{"formula": "orthorhombic HoPdAs", "sg": "Pnma", "xc": "r2SCAN", "V/N [Å³ per atom]": 19}
{"formula": "trigonal BiMgIrO₆", "sg": "P3̄1c", "xc": "r2SCAN", "V/N [Å³ per atom]": 12}
{"formula": "monoclinic Ag₆Au₂Se₃S", "sg": "C2", "xc": "r2SCAN", "V/N [Å³ per atom]": 21}
{"formula": "monoclinic Cs₃RbRh₂O₆", "sg": "C2/m", "xc": "r2SCAN+rVV10", "V/N [Å³ per atom]": 24}
{"formula": "tetragonal Y₂TiPd₉", "sg": "P4/mmm", "xc": "r2SCAN", "V/N [Å³ per atom]": 16}
{"formula": "Cs4AuBr2Cl", "sg": "P2/m", "xc": "r2SCAN+rVV10", "V/N [Å³ per atom]": 45}
{"formula": "monoclinic Pd₂Pt₄Bi", "sg": "C2/m", "xc": "r2SCAN", "V/N [Å³ per atom]": 16}
{"formula": "Na2CoHfF8", "sg": "Cmmm", "xc": "r2SCAN+U", "V/N [Å³ per atom]": 14}
{"formula": "orthorhombic Ba₃Ga₂Al₃", "sg": "Cmcm", "xc": "r2SCAN", "V/N [Å³ per atom]": 30}
{"formula": "tetragonal YScB₁₂", "sg": "P4/mmm", "xc": "r2SCAN", "V/N [Å³ per atom]": 10}
{"formula": "V5Ru", "sg": "Cmmm", "xc": "r2SCAN", "V/N [Å³ per atom]": 13}
{"formula": "monoclinic Co₂Ni₅Pd₂", "sg": "C2/m", "xc": "r2SCAN", "V/N [Å³ per atom]": 12}
{"formula": "orthorhombic C₇H₃NO₄Zn", "sg": "Pna2₁", "xc": "r2SCAN+rVV10", "V/N [Å³ per atom]": 11}
{"formula": "hexagonal BaCa₂Ga₂Al₃", "sg": "P6₃/mmc", "xc": "r2SCAN", "V/N [Å³ per atom]": 24}
{"formula": "monoclinic Cd₂PdCl₈", "sg": "C2/m", "xc": "r2SCAN+rVV10", "V/N [Å³ per atom]": 25}
{"formula": "orthorhombic La₃Cu₄Ge₄", "sg": "Immm", "xc": "r2SCAN", "V/N [Å³ per atom]": 20}